First-principles data

| compound | space group | system | method | volume per atom [Å³/atom] |
|---|---|---|---|---|
| Zr₅C₂N₃ | C2/m, #12 | +1.5% uniaxial deformation along [100] | DFT (r2SCAN) | 12.6 |
| MoSiC₂ | P6₃mc, #186 | under biaxial strain of +1% in the (0001) plane | SevenNet-l3i5 (machine-learned potential) | 11.7 |